Calculated properties

formula	case	theory	remark	added area-specific resistance vs. the undoped boundary [fΩ m²]	area-normalized resistance [fΩ m²]	1 − T̄ (T̄ = mean electron transmission probability) [%]	area-normalized Landauer conductance [×10¹⁵ S/m²]
hcp-Ru Σ7 (0001) twist GB with Ta at the boundary	substituting for Ru, 2.26 solute atoms per nm²	PBEsol + Landauer transport	the same calculation in r2SCAN missed its lab check on pure metals' clean boundaries; the solute changed the boundary's structure; may not be converged	0.078	0.703	54.1	0.7694
interstitial C at the Σ5 (210)[001] symmetric tilt grain boundary in L12 Al3Sc	0.89 solute atoms per nm²	PBEsol + Landauer transport	the same calculation in r2SCAN missed its lab check on pure metals' clean boundaries	0.28	1.76	50.5	0.2865
Cl at the Σ3 (111)[1-10] symmetric tilt grain boundary in bcc Mo	substituting for Mo, 2.91 solute atoms per nm²	PBEsol + Landauer transport	the same calculation in r2SCAN missed its lab check on pure metals' clean boundaries; the solute changed the boundary's structure; may not be converged	0.17	0.942	54.1	0.5742
Al substituting for Ru at the Σ3 (111)[11̄0] symmetric tilt grain boundary in CsCl-type RuAl	3.24 solute atoms per nm²	LAK + Landauer transport	the same calculation in r2SCAN missed its lab check on pure metals' clean boundaries; may not be converged	0.91	2.43	77.2	0.3170
Si on the Al site at the (101)[010] symmetric tilt grain boundary of θ-CuAl₂	4.34 solute atoms per nm²	LAK + Landauer transport	the same calculation in r2SCAN missed its lab check on pure metals' clean boundaries; a lower structure of the clean boundary exists; may not be converged	0.135	0.812	43.7	0.5387
Ag occupying Si sites at a symmetric tilt boundary in C11b MoSi₂ (boundary plane (112), tilt axis [11̄0])	1.22 solute atoms per nm²	PBEsol + Landauer transport	the same calculation in r2SCAN missed its lab check on pure metals' clean boundaries; may not be converged; sensitive to the cell, as the crystal has few channels	0.9	14.6	67.8	0.04649
P at the Σ3 (111)[1-10] symmetric tilt grain boundary in bcc W	interstitial, 2.87 solute atoms per nm²	r2SCAN + Landauer transport	this method missed its lab check on pure metals' clean boundaries; the functionals differ widely on the added resistance; may not be converged; the boundary changed form in its last relaxation	0.030	1.50	55.8	0.3732
fcc Ir Σ5(001) twist GB with P solute	substituting for Ir, 2.71 solute atoms per nm²	PBEsol + Landauer transport	the same calculation in r2SCAN missed its lab check on pure metals' clean boundaries; the solute changed the boundary's structure; may not be converged	0.186	0.787	61.6	0.7828